Computed values

Within DFT-HSE06, the (100) surface of TaCo2Ni (space group I-4m2) (5.4 Å film) is found to have a density of states within about 0.2 eV of the Fermi level of 0.354 states/eV per atom, a spin polarisation near the Fermi level of -27.63 % and a largest spin moment on one atom of 1.990 μB.
The (100) surface of Al2BAs3 (space group I-4m2) (9.4 Å film) was studied in DFT (LDA), where its work function equals 4.98 eV.
Within DFT (LDA), AgSbTe2 (space group P-3m1) is found to have a density of states within about 0.4 eV of the Fermi level of 0.489 states/eV per atom.
Ga5Al2PAs6 (space group I-4m2) was studied in B1WC, where its computed widest gap near the Fermi level equals 1.642 eV and its computed gap between filled and empty levels equals 1.642 eV.
Within DFT (LDA), the (11-20) surface of In4PAs3 (space group R-3m) (4.0 Å film) is found to have a work function of 4.83 eV.
Antimony substituting for magnesium in MgVO3 (space group Cmcm) (1/6 substitution) was studied in DFT-HSE06, where its substitution energy equals 5.71 eV.
Within DFT-HSE06, a (100)-oriented LaRhPdP2 surface (space group P4/nmm) (4.2 Å thick film) is found to have a work function of 3.89 eV.
Tin substituting for copper in chalcopyrite CuBSe2 (1/8 substitution) was studied in r2SCAN+rVV10, where its substitution energy equals 3.60 eV.
A neutral Si-on-Mn antisite in Y2MnSi2 (space group C2/m) (30-atom cell) was studied in DFT-PBEsol, where its density of states within about 0.4 eV of the Fermi level equals 0.686 states/eV per atom, its spin polarisation near the Fermi level equals -5.99 %, its net spin moment of the cell equals 3.295 μB and its largest spin moment on one atom equals 2.494 μB.
Within DFT-r2SCAN, the neutral carbon vacancy (site 3 of 6) in ZrTaC2 (space group P3m1) (36-atom supercell) is found to have a mean outward shift of the defect site's first shell of neighbours of 0.120 Å and a largest shift of a host atom of 0.159 Å.
Within DFT-HSE06, TiW2NbO8 (space group Cmmm) (remark: doubtful: it includes the strain energy of another functional's geometry) is found to have a formation energy of -2.32 eV per atom.
Within rev-vdW-DF2, ZrBr2I2 (space group C2/c) is found to have a formation energy of -1.48 eV per atom.
Aluminum substituting for tin (5-fold site) in Sr2MgIr4Sn3 (space group P-4m2) (doped with 8.33% aluminum) was studied in DFT-PBEsol, where its density of states within about 0.4 eV of the Fermi level equals 0.411 states/eV per atom.
Within DFT-PBEsol, Sr2Pd3ZnAlGa3 (space group Cm) is found to have a formation energy of -0.62 eV per atom.
Within DFT-PBEsol, V5Rh4Pd (space group P4/mmm) is found to have a density of states within about 0.4 eV of the Fermi level of 1.051 states/eV per atom.
Within DFT (LDA), Ta3MoSi2 (space group Fmm2) is found to have a density of states within about 0.2 eV of the Fermi level of 0.799 states/eV per atom.